freestanding (001)-oriented HfO₂ thin film 6 cation layers thick, cut from the ferroelectric orthorhombic Pca2_1 phase, polar along c, unpassivated, lateral cell optimized, areas and face polarities as cut
functional: HSE06 on r2SCAN+rVV10 geometries
remark: not checked against measurements; the film left that phase as it relaxed, and what it became depends on the search
slab energy in excess of the bulk crystal divided by the total area of both surfaces: 1.141 J/m^2
energy with respect to the bulk monoclinic (P21/c) phase: 383.4 meV per cation
vacuum-level shift on going from the negatively to the positively polarised face: 0.00 eV

freestanding (101)-oriented ZrO₂ thin film 8 cation layers thick, cut from the ferroelectric orthorhombic Pca2_1 phase, polar axis along c, under -1.5% biaxial strain, clean surfaces labeled by the as-cut polarization
functional: r2SCAN+rVV10
remark: not checked against measurements; the film left that phase as it relaxed, and what it became depends on the search
(E_slab − N·E_bulk)/(2A), with E_bulk at the same strain as the slab: 2.045 J/m^2
energy above the unstrained bulk P21/c phase: 627.2 meV per cation
vacuum-level shift on going from the negatively to the positively polarised face: 0.01 eV

a free-standing (111) film of 5 cation layers cut from polar orthorhombic (Pca21) Hf0.5Zr0.5O2, polar axis c, Hf and Zr in alternate planes, 1×2 cell, with 1 × (OH⁻ added on the positive face and H⁺ added on the negative face) per 91 Å² cell
functional: r2SCAN+rVV10
remark: not checked against measurements; includes the effect of the field from its faces' net charge
surface excess energy per unit area relative to the parent crystal and gaseous H₂O at 0 K, averaged over both sides: 1.414 J/m^2
relative energy (references: bulk monoclinic P21/c and free H₂O, 0 K): 439.1 meV per cation
E(products) − E(reactants) per pair of charges put on the faces when the bare slab takes up H₂O: -2.819 eV